{"compound": "tetragonal Al3CoCuNi", "space_group": "P4mm", "system": "(110) surface, 8.1 Å film", "method": "SOGGA", "remark": "doubtful: it includes the strain energy of another functional's geometry", "γ_surf [J/m^2]": 1.93}
{"compound": "Na2ThAs2", "space_group": "P-3m1", "system": "(10-11) surface, 17.2 Å film", "method": "r2SCAN+SOC", "E_vac − E_CBM [eV]": 4.14}
{"compound": "tetragonal Al2As7In5", "space_group": "I-4m2", "system": "neutral vacant As site (site 3 of 4), 28-atom cell", "method": "DFT (r2SCAN)", "remark": "doubtful", "net magnetic moment of the simulation cell (spin only) [μ_B]": 0.481, "maximum local spin moment [μ_B]": 0.054}
{"compound": "tetragonal As4CdSi2Zn", "space_group": "I-4", "system": "Hg at the Zn position, 1 in 8", "method": "hybrid DFT (HSE06)", "ΔE_sub [eV]": 0.81}
{"compound": "monoclinic Cu2Ga4P2S3Se", "space_group": "C2", "method": "hybrid DFT (HSE06)", "B0 [GPa]": 79}
{"compound": "tetragonal BiInPd2Ti2", "space_group": "I-42d", "system": "(110) surface, 4.4 Å film", "method": "WC", "remark": "doubtful: it includes the strain energy of another functional's geometry", "γ_surf [J/m^2]": 1.43}
{"compound": "hexagonal Ge3La2Zn6", "space_group": "P-62m", "system": "(10-10) surface, 19.7 Å film", "method": "HSEsol", "density of states within about 0.2 eV of the Fermi energy [states/eV per atom]": 0.196}
{"compound": "4H(a)-Se2Ta", "system": "O at the Se position (site 3 of 4), 12.5% O", "method": "r2SCAN+D3(BJ)", "density of states within about 0.4 eV of the Fermi energy [states/eV per atom]": 0.627}
{"compound": "cubic Bi2Pd", "space_group": "Fm-3m", "system": "neutral vacant Bi site, 24-atom cell", "method": "DFT (r2SCAN)", "mean radial shift ⟨Δr⟩ of the defect's first neighbours (negative if inward) [Å]": 0.082, "maximum host-atom displacement [Å]": 0.129}
{"compound": "Mn4FeCo3Al4", "space_group": "I4mm", "method": "DFT (r2SCAN)", "remark": "doubtful: it relaxed to a cell whose proportions differ from the given one's by over 8%", "ΔEf [eV per atom]": -0.23}
{"compound": "rhombohedral InMg5", "space_group": "R32", "system": "(10-10) surface, 6.3 Å film", "method": "DFT (PBEsol)", "γ_surf [J/m^2]": 0.77}
{"compound": "orthorhombic GeN2Ti4", "space_group": "Cmcm", "system": "Zr at the Ti position (14-fold site), 1 in 24", "method": "r2SCAN+SOC", "remark": "doubtful: it includes the strain energy of another functional's geometry", "ΔE_sub [eV]": 0.41}